First-principles data

Compound; Case; Theory; Remark; Result
amorphous InGaZnO4 of low density (4.75 g/cm³); "O atom (neighbours Ga at 1.87 Å (which has 4 O), In at 2.11 Å (4 O), In at 2.12 Å (5 O); 3.29 Å from the defect) at an O vacancy (charge 0; the missing O was bonded to 3 In and 1 Ga; nearest metals In at 1.6 Å, In at 2.2 Å, In at 2.5 Å, Ga at 2.6 Å and Zn at 3.4 Å)"; r2SCAN ΔSCF; "not checked against measurements; a learned potential made the glass"; O 1s core-level shift (CLS) from the mean O binding energy in the pristine film -0.41 eV
hexagonal GeO2; S at the O position (S_O), charge 0, atom: O with 2 Ge at 1.75 Å, 3.0 Å from the defect; r2SCAN ΔSCF; such values missed their lab check; "ΔE_B(O 1s) relative to the perfect crystal -0.23 eV; O 1s BE shift due to initial-state effects, relative to the perfect lattice -0.17 eV; final-state relaxation contribution to the O 1s BE shift from the perfect-lattice value -0.06 eV"
amorphous mixed oxide of indium, gallium and zinc in the atomic proportions 2:1:1; "O atom (neighbours Ga at 1.89 Å (which has 4 O), In at 2.07 Å (4 O), In at 2.30 Å (6 O); 2.07 Å from the defect) at an O vacancy (charge +2; the missing O was bonded to 4 In; nearest metals In at 2.1 Å, In at 2.2 Å, In at 2.6 Å, In at 2.9 Å and In at 3.5 Å)"; HSE06 ΔSCF on r2SCAN geometries; "not checked against measurements; a learned potential made the glass; without the cell's charged background, about 0.2 eV higher per unit of positive charge"; O 1s core-level shift (CLS) from the mean O binding energy in the pristine film 0.47 eV
amorphous InZnO_x (In/Zn = 1/3); "O atom (neighbours In at 2.05 Å (which has 4 O), Zn at 2.12 Å (4 O), Zn at 2.14 Å (5 O), Zn at 2.19 Å (5 O); 2.74 Å from the defect) at an O vacancy (charge 0; the missing O was bonded to 1 In and 3 Zn; nearest metals In at 1.7 Å, Zn at 1.8 Å, Zn at 1.9 Å, Zn at 2.3 Å and Zn at 3.4 Å)"; LAK ΔSCF on r2SCAN geometries; "not checked against measurements; a learned potential made the glass"; O 1s core-level shift (CLS) from the mean O binding energy in the pristine film 0.06 eV
a-SiO2 on a-InGaZnO4 (model 2); "O atom (bonded to 1 Zn at 1.89 Å, 1 Mg at 1.98 Å and 1 In at 2.05 Å; bonded to the added Mg; 2.1 Å into the amorphous InGaZnO4 from the interface) at Mg on Ga's site with added H (charge 0; 4.3 Å into the amorphous InGaZnO4 from the interface) in a stack"; HSE06 ΔSCF; "atoms' shifts narrowly missed their lab check; one small model of the interface"; O 1s XPS peak shift toward higher binding energy from the average position inside the amorphous InGaZnO4 before the defect is introduced -0.80 eV
clean TiN(100) surface; "O atom (bonded to C; 5.3 Å above the adsorbate-free surface's top heavy atom) of intact adsorbed Mo(CO)6, coverage 0.86 per nm²"; r2SCAN ΔSCF on r2SCAN+rVV10 geometries; "not checked against measurements; a charge-transfer final state, so the main line may lie higher"; "O 1s XPS chemical shift (work function of the adsorbate-free surface added) from O bound to C in gas-phase molybdenum hexacarbonyl -3.40 eV; final-state (screening) part of the O 1s shift (relative to O bonded to C in gaseous hexacarbonylmolybdenum, after adding the adsorbate-free surface's work function) -2.36 eV"
amorphous mixed oxide of indium, gallium and zinc in the atomic proportions 4:2:3; "O atom (neighbours Zn at 1.86 Å (which has 4 O), Zn at 1.88 Å (4 O), In at 2.05 Å (5 O); 2.45 Å from the defect) at interstitial H (charge -1; as H on metal; nearest metals In at 1.9 Å, In at 2.1 Å, In at 3.0 Å, Zn at 3.3 Å and Ga at 3.6 Å)"; r2SCAN ΔSCF; "not checked against measurements; a learned potential made the glass; usually not the lowest form at this charge; without the cell's charged background, about 0.2 eV higher per unit of positive charge"; O 1s core-level shift (CLS) from the mean O binding energy in the pristine film -0.63 eV
m-ZrO2; complex formed by Si at the Zr position and F in an interstitial position (Si_Zr–F_i), charge -1, atom: O with 1 Si at 1.60 Å and 2 Zr at 2.14 to 2.23 Å, 1.6 Å from the defect; PBEsol ΔSCF on r2SCAN geometries; such values missed their lab check; "oxygen 1s core-electron binding energy minus its value at the same site in the defect-free lattice 1.25 eV; O 1s core-level shift with respect to the site-averaged pristine bulk value 1.02 eV"